Computed values

1. ZnGaInO4 (P2/m), antisite Ga on the Zn sublattice neighboring an O self-interstitial (Ga_Zn–O_i), Ga and Zn ordered in rows, charge 0, spin 1/2, about C1 symmetry, nucleus: In with 6 O at 2.15 to 2.23 Å, 3.49 Å from the atom with the most spin: HSE06 (remark: this charge is never the stable one; the isotropic part lacks core polarization) A_iso(¹¹⁵In) 2.67 MHz, ¹¹⁵In dipolar hyperfine coupling T (A∥ = A_iso + 2T) 0.35 MHz
2. bixbyite In2O3, N-on-O substitution neighboring interstitial F (N_O–F_i), charge -1, spin 1/2, about C1 symmetry, nucleus: In with 5 O at 2.12 to 2.27 Å and 1 F at 2.22 Å, 2.57 Å from the atom with the most spin: PBEsol on HSE06 geometries (remark: a lower, rearranged state exists; the isotropic part lacks core polarization) A_iso(¹¹⁵In) -142 MHz, ¹¹⁵In dipolar hyperfine coupling T (A∥ = A_iso + 2T) 10.3 MHz